Simulation summary

- NaAlSe2 [I-42d]: DFT-LDA m_e* 0.21 m0
- rhombohedral Pb4CdS3Se2 (11-20) surface [R3m], film 6.2 angstroms in thickness: r2SCAN meta-GGA (remark: doubtful: the cell's symmetry or starting geometry may have kept it from a lower structure) ionization energy 4.8 eV
- hexagonal Sc3Ru2IrAl3 (10-10) surface [P-62m], film 17.6 angstroms in thickness: HSE06 hybrid DFT workfunction 3.3 eV
- CrRh8, (100) film, about 8 Å thick ({110} on the underlying cubic axes), with Co for the outermost Rh: r2SCAN meta-GGA net magnetization 1.1 μB/atom
- rhombohedral MgZn6O7 [R3], V_O^{×} (site 2 of 3), supercell size: 28 atoms: HSE06 hybrid DFT calculated widest band gap in the vicinity of the Fermi level 3.096 eV, calculated E_LUMO − E_HOMO 3.096 eV
- monoclinic WSb2S (010) surface [C2/m], film 6.4 angstroms in thickness: r²SCAN+SOC (remark: doubtful: it includes the strain energy of another functional's geometry) surface energy γ 0.9 J m-2
- PdAu4Ag5 [P4/mmm], neutral Ag vacancy (site 2 of 3), 40-atom cell, from the pure elements: GGA-PBEsol E_f 1.3 eV
- monoclinic Sc6GeTe3S2 [C2]: GGA-PBEsol bulk modulus B 79 GPa
- Ga12TeSe5S4 [P2/m]: MACE-MPA-0 (machine-learned potential) formation energy per atom -0.3 eV per atom
- rhombohedral Hf2Zr5C7 [R-3m], V_Hf^{×}, 42-atom host supercell, chemical potentials taken from the elemental phases: HSE06 hybrid DFT (remark: doubtful: it includes the strain energy of another functional's geometry) E_f 10.9 eV
- orthorhombic HfPdSb (010) surface [Pnma], film 10.9 angstroms in thickness: GGA-PBEsol density of states within about 0.2 eV of the Fermi energy 0.583 states/eV per atom
- cubic platinum(II,IV) oxide [Pm-3n]: r2SCAN meta-GGA a 5.594 Å, crystallographic density D_x 12.31 g cm⁻³, average nearest-neighbor distance ⟨d_NN⟩ 1.978 Å, closest atom–atom distance 1.978 Å [experiment: a = 5.585 Å (NaxPt3O4 type, X-ray powder diffraction); Pt3O4 (cubic): density = 12.3 g/cm³]